Crystal; Space group; Case; Functional; Remark; Result
TiNbRh2Cu; Ama2; on the lattice of TiNbCo2Cu; DFT-PBEsol; -; calculated band gap 0.00 eV
tetragonal intermetallic TiMnRh2; No. 123; constrained to the TiMnCo2 lattice; DFT-PBEsol; -; net moment 1.02 μB per atom
TiMnO4; P21/c; -2% biaxial strain in the (001) plane; DFT-r2SCAN; -; "longest distance from Mn to its first shell of neighbours 1.905 Å; strain normal to the (001) plane 1.506 %"
tetragonal iron zinc indium nitride FeZn2InN; No. 123; -; DFT-r2SCAN; "not the ground state; doubtful: the cell isn't fully relaxed"; volume 14.5 Å³ per atom
tetragonal intermetallic Fe9Co2Pt; No. 123; -; EAM (force field); without LO-TO splitting; top optical phonon 323 cm⁻¹
monoclinic CO2; No. 15; at 1.5 gigapascals; r2SCAN+D3(BJ); -; mean electron mass 0.68 electron masses
orthorhombic CCl2F3I; No. 64; -2.4% strain applied along the [001] axis; r2SCAN+D3(BJ); doubtful; mean electron mass 4.40 electron masses
triclinic zirconium zinc cadmium oxide Zr4ZnCdO; No. 2; -; DFT-HSE06; -; calculated band gap 0.00 eV
rhombohedral GeIn2Te4; No. 166; -; rev-vdW-DF2; -; volume 30.1 Å³ per atom
tetragonal intermetallic LaIr2Zn2; No. 139; -; MACE-MPA-0 (machine-learned potential); -; bulk modulus 102 GPa
HgCd3S2Se2; R3m; -; LAK; -; calculated band gap 0.74 eV
cubic sodium calcium tantalum oxide NaCa4Ta3O12; No. 229; -; DFT-HSE06; -; energy of formation -2.83 eV per atom
MoRu6Co3; P3m1; +1% biaxial strain in the (10-10) plane; DFT-HSE06; -; net moment 0.68 μB per atom
orthorhombic Zn2BaSi2O7; No. 63; +3% shear deformation between [100] and [001]; DFT-PBEsol; -; mean electron mass 0.41 electron masses
IrNi6Au; P4/mmm; -; DFT-r2SCAN; -; "density 12.84 g/cm³; mean distance to the nearest neighbour 2.534 Å; lattice constant a 3.629 Å; lattice constant c 7.280 Å; mean distance from the Au site to its 12 nearest neighbours 2.601 Å"
Pd4Pt3; Imm2; -; DFT-PBEsol; -; volume 14.7 Å³ per atom